According to r2SCAN, FeKO₃ [#146] (remark: doubtful) has a harmonic mean of the directional hole effective masses of 4.240 m_0. According to MS0, AlGaSb₅Y₃ [#160] has a harmonic mean of the directional hole effective masses of 0.128 m_0. According to r2SCAN+D4, BaO₈S₂Zn [#148] (remark: doubtful) has a harmonic mean of the directional hole effective masses of 2.994 m_0. According to r2SCAN+D3(BJ), LaNaOSe [P4/nmm] (remark: doubtful) has a harmonic mean of the directional hole effective masses of 0.706 m_0.